Simulation summary

## IrZn15 (space group P-6m2)
r2SCAN+SOC results
mean density of states in a window of roughly ±0.4 eV centred on EF: 0.222 states/eV per atom

## rhombohedral Nb-Mo-Pt-Al compound Nb3Mo3PtAl (space group R3), substitutional Zn impurity at the Al site, 1 in every 4 substituted
hybrid DFT (HSE06) results
mean density of states in a window of roughly ±0.4 eV centred on EF: 0.757 states/eV per atom

## Cr3Si-type Nb3Si, substitutional Ta impurity at the Nb site, 1 in every 24 substituted
DFT-PBEsol results
mean density of states in a window of roughly ±0.4 eV centred on EF: 1.062 states/eV per atom

## tetragonal Ca2Pd3AgSb4 (calcium palladium silver antimonide) (space group P-4m2), neutral vacant Sb site (site 1 of 3), supercell of 30 atoms
hybrid DFT (HSE06) results
mean density of states in a window of roughly ±0.4 eV centred on EF: 0.355 states/eV per atom

## hexagonal Al1 C2 Nb4 P1 (space group P-6m2)
DFT (r2SCAN) results
mean density of states in a window of roughly ±0.4 eV centred on EF: 0.369 states/eV per atom

## tetragonal Ag2CuSnTe4 (silver copper tin telluride) (space group I-42m), neutral H interstitial, supercell of 32 atoms
BEEF-vdW results
mean density of states in a window of roughly ±0.4 eV centred on EF: 0.380 states/eV per atom

## tetragonal Pd5AuAs (palladium gold arsenide) (space group P4/mmm), substitutional Pt impurity at the Pd site (11-fold site), 1 in every 20 substituted
BEEF-vdW results
mean density of states in a window of roughly ±0.4 eV centred on EF: 0.530 states/eV per atom

## monoclinic Ca-Sn-Bi compound CaSn2Bi2 (space group P21/m)
DFT-PBEsol results
mean density of states in a window of roughly ±0.4 eV centred on EF: 0.451 states/eV per atom